Computed values

1. BiSb3STe5 [#160]: SCAN+rVV10 (remark: doubtful: the gap is so narrow that the bands may be inverted) effective mass of electrons 0.11 m0